First-principles data

- SbAs3S4Te2 (space group Cm): DFT (PBEsol) ΔHf 0.01 eV per atom
- TaWN (space group P4/nmm): DFT (PBEsol) V/N 12.3 A^3/atom
- RhCo4Ga5 (space group P4/mmm): DFT (r2SCAN) (remark: doubtful) softest optical mode frequency at q = 0 (negative if unstable) 73.77 cm⁻¹
- Sr2Cu2ZnO2S2 (space group I4/mmm): r2SCAN0 calculated smallest valence-to-conduction band gap at the same k-point 3.419 eV